Calculated properties

r2SCAN+D3(BJ)-ATM gives InGa₂BSb₃P (Cm) (biaxial ε∥ = -1%, (010) plane) a volume per atom of 24.7 Å3/atom.
SevenNet-l3i5 (machine-learned potential) predicts that PtPd₆Cu (Fm3̄m) has a volume per atom of 15.1 Å3/atom.